crystal & symmetry & functional & remark & energy relative to the composition-weighted average of Cu$_{2}$CdSnTe$_{4}$ and Cu$_{2}$CdSnS$_{4}$ in their I$\bar{4}$2m forms [meV atom⁻¹] \\
\hline
Cu$_{2}$CdSnTe$_{2}$S$_{2}$ & Fmm2 & PBE+D3 & doubtful: it includes the strain energy of another functional's geometry & 39.66 \\